Calculated properties

With MACE-MPA-0 (machine-learned potential), we obtain for In₅AlP₅Sb (Pmm2, orthorhombic) a V/N of 26.9 Å³/atom.
Calculations on CoNi₅Cu₄ (P4/mmm, tetragonal) with PBEsol+SOC yield a mean density of states in a window of roughly ±0.2 eV centred on EF of 1.097 states/eV per atom, a largest single-site spin moment (m_max) of 1.647 Bohr magnetons and a magnitude of the largest atomic orbital magnetic moment of 0.076 Bohr magnetons.